According to DLPNO-CCSD(T)/CBS//B3LYP-D4 plus ωB97M-V/SMD solvation, the aqueous reaction HCl + Hf(NH2)3(NHHf(NH2)3) → HfCl(NH2)3 + Hf(NH2)4 (undissociated molecules at 1 mol/L in pure water, no explicit solvent) (remark: checked against only a few measurements) has a Gibbs free energy change for the reaction at 25 °C of -105.0 kJ/mol.
According to HSE06 on r2SCAN geometries, an O atom (bonded to 2 In and 1 Ga; 3.28 Å from the defect) at an O vacancy holding one H (charge -1; as H on metal; the missing O was bonded to 2 In and 1 Ga; nearest metals Zn at 1.7 Å, In at 2.0 Å, In at 2.5 Å, Zn at 3.0 Å and Ga at 3.5 Å) in InGaZnO₄ (amorphous, quench rate = 270 K/ps) (remark: such values missed their lab check; a learned potential made the glass; it may ionize in a larger cell; metals trap two of the electrons, and in HSE06 such forms are almost never as stable as charge +1) has a ¹⁷O quadrupole coupling constant (C_Q) of 5.94 MHz.
According to HISS, an iron interstitial defect in 4H-SiC in P6₃mc (net spin moment: 2 μB for charge 0, 1 μB for charge -1) (remark: such barriers missed their lab check, and real ones can be far lower) has a nonradiative electron capture barrier in the Marcus approximation, charge state 0 before capture of 0.00 eV.
At the rev-vdW-DF2//r2SCAN+rVV10 level, the reaction RuO4 → RuO3* + O* at a full inhibitor layer of 1,2,4-triazole (bound by triazole → C2H2N3* + ½ H2; 5.4 per nm²), less one molecule per cell, on clean (111) facet of Cu (supercell area of 1.48 nm²) (remark: not checked against measurements; an unconfirmed saddle; the inhibitors move aside, over an unknown barrier) shows an energy of the transition state with respect to the separated reactants of -1.27 eV, an activation barrier relative to the adsorbed state of 1.01 eV and a ΔE_TS, inhibited minus uninhibited surface, each at its best site of 0.52 eV.
According to r2SCAN+rVV10, the reaction OH* + Si(OH)(OtBu)3 → C12H27O4Si* + H2O (Si(OH)(OtBu)3 = tris(tert-butoxy)(hydroxy)silane) on methylated a-SiO₂ representing SiOCH, with surface densities of 2.8 nm⁻² for Si-CH₃ and 1.4 nm⁻² for OH (supercell area of 1.45 nm²) (remark: not checked against measurements; one patch of a glass that a learned potential made; the slab may have a lower form) has a reaction energy before product desorption, relative to the separated reactants of -0.90 eV, an E(separated products) − E(separated reactants) of -0.56 eV, a reaction energy between isolated reactants and isolated products, surface annealed of -0.67 eV and a by-product desorption energy of 0.34 eV.
According to r²SCAN, antipolar Hf₀.₅Zr₀.₅O₂ (orthorhombic, Pbca, No. 61) with cation-site occupancies of 3.12% La and 3.12% Al and a compensating O-site vacancy fraction of 1.56% (0 GPa, Hf₁₅Zr₁₅LaAlO₆₃ quasirandom supercell, single configuration) (remark: not checked against measurements) has an energy relative to the polar orthorhombic Pca2_1 phase of -14.2 meV per formula unit.
According to transition-state theory on rev-vdW-DF2//r2SCAN+rVV10 (no better than guessing on published processes), the initial uptake of bis(ethylcyclopentadienyl)ruthenium after the inhibitor pyridine (100 Pa; a layer with a one-molecule gap in each cell wherever it stays) on bare TiN(100) versus amorphous Si3N4 with 4.3 NH2 and 4.3 NH per nm² (precursor at 10 Pa) (remark: this method missed its lab check on sticking probabilities; first steps on ideal surfaces, not a film's selectivity; one patch of a glass that a learned potential made; the slab has a lower form; this approach missed its lab check on selectivity; uptake on Si3N4 is rough; uptake on TiN(100) may be too low) has a decades of uptake selectivity, TiN(100) over Si₃N₄, at 150 °C of -46.7, a decades of uptake selectivity, TiN(100) over Si₃N₄, at 250 °C of -37.7 and a decades of uptake selectivity, TiN(100) over Si₃N₄, at 350 °C of -31.5.
According to TASK on r2SCAN geometries, the inclusion of four hexagonally stacked layers on (111) in cubic GaSb in F-43m (two interfaces together, periodic repeat of 57 Å) (remark: not checked against measurements; a shift away from the gap comes only from the repetition) has a computed band-gap shrinkage of 0.029 eV, a valence band edge shift with respect to the perfect crystal of 0.044 eV and an E_CBM − E_CBM(perfect crystal) of 0.016 eV.